Within r2SCAN, an O atom (bonded to 3 Ga at 1.89 to 1.97 Å) in amorphous Ga-Zn oxide (Ga:Zn = 5:1) (defect-free, quenched sample 5) (remark: such values missed their lab check; a learned potential made the glass) is found to have a ¹⁷O quadrupolar coupling constant C_Q of 5.57 MHz and an EFG tensor asymmetry of 0.05.
Within r2SCAN, Ti on Ge's site in alpha-quartz GeO2 [P3121] (charge 0, atom: O with 1 Ge at 1.74 Å and 1 Ti at 1.81 Å, 1.8 Å from the defect) is found to have a ground-state Bader charge of O of -1.19 e and an O Bader charge variation ΔQ with respect to the perfect lattice of 0.07 e.
Within a mean-field microkinetic model on r2SCAN+rVV10//rev-vdW-DF2 (worse than guessing on published processes), thermal ALD of CuAl on Al/Cu-terminated η2-CuAl(001) (axes b < c < a) from Cu(dmap)2, then Al(CH3CH(CH2)CH3)3 (doses: 10 Pa for 2 s then 100 Pa for 10 s, with 5 s purges, dmap: 1-dimethylamino-2-propoxide) (remark: this model missed its lab check; growth from the precursor alone may be false; the precursor already loosens a ligand as it lands; the model has no sink for the precursor's carbon, so any that stays limits growth; saturation is unsure, as dense layers rebuild the surface; no growth of CuAl; that may be false, as this functional puts deposition too far uphill; the co-reactant alone keeps depositing its own metal) is found to have a net Al growth per cycle at 100 °C of 0.00 atoms/nm² and a net Cu growth per cycle at 100 °C of 0.00 atoms/nm².
Within r2SCAN with half a core hole, an O atom (neighbours In at 2.03 Å (which has 5 O), In at 2.08 Å (3 O), In at 2.09 Å (5 O); 2.55 Å from the defect) at an O vacancy (charge 0; the missing O was bonded to 3 In; nearest metals In at 1.5 Å, In at 2.2 Å, In at 2.6 Å, In at 3.5 Å and Zn at 3.5 Å) in In-Ga-Zn oxide (amorphous, 5:1:6 metal atomic ratio) (broadened by 1 eV, energy scale aligned to the experimental peak of ZnO) (remark: not checked against measurements; a learned potential made the glass; includes a lasting rearrangement of the glass) is found to have an O K-edge XANES peak height (absolute cross section, peak 1 of 4) of 0.83 Mb, an O K-edge XAS intensity at the top of peak 2 of 4 (as a cross section) of 0.76 Mb, an O K-edge XANES intensity at the top of peak 3 of 4 (as a cross section) of 0.72 Mb and a cross section at the 4th of 4 maxima in the O K-edge XANES of 0.62 Mb.
The reaction Si-O + H2 → Si-H + H-O of one molecule with one Si-O bond in a-Si4O5N2 (one typical bond, r = 1.62 Å, θ(Si–O–Si) = 124°, nearest neighbors of attacked Si: 3 O and 1 N, of leaving O: 2 Si) was studied in rev-vdW-DF2 on r2SCAN+rVV10 geometries (remark: not checked against measurements; a learned potential made the glass), where its pre-reaction complex (PRC) formation energy from the free gas molecule and the empty glass host equals -0.05 eV.
Within DD-PBE0 on HSE06 geometries, Mg on Al's site next to Si on Al's site in alpha-Al2O3 [R-3c] (charge +1, spin 1/2, about C1 symmetry, nucleus: Mg with 6 O at 1.93 to 2.33 Å, part of the defect, 2.33 Å from the atom with the most spin) (remark: the isotropic part lacks core polarization) is found to have an isotropic HFCC of magnesium-25 of 2.36 MHz and an anisotropic ²⁵Mg hyperfine coupling constant b (A∥ = a + 2b) of -0.45 MHz.
Within HSE06 on r2SCAN geometries, an O atom (of a hydroxyl; neighbours Ga at 1.84 Å (which has 4 O), In at 2.15 Å (6 O); H at 0.987 Å; 0.99 Å from the defect) at interstitial H (charge +1; as a hydroxyl; nearest metals Ga at 2.2 Å, Ga at 2.5 Å, In at 2.6 Å, Ga at 2.8 Å and Ga at 3.0 Å) in amorphous In-Ga oxide (In:Ga = 1:5) (remark: such values missed their lab check; a learned potential made the glass) is found to have a ¹⁷O quadrupolar coupling constant C_Q of 6.24 MHz and an EFG tensor asymmetry of 0.65.
Within r2SCAN, InAlP2 (P-4m2) with C on 6.25% of the Al sites (6.8×10²⁰ cm⁻³) (ordered alloy, periodic array of neutral dopants, at the undoped r2SCAN lattice, site symmetry m) (remark: not checked against measurements; another form is close in energy, and other methods may prefer it) is found to have a mean radius R1 of the first coordination shell of C of 2.165 Å, a shortest C nearest-neighbor distance of 1.856 Å, a d_max(C–NN) of 3.054 Å, a displacement of the C atom from its ideal lattice site of 0.70 Å, a total magnetization per dopant atom of 1 μ_B and an average distance from the original host atom to its nearest neighbors before substitution of 2.389 Å.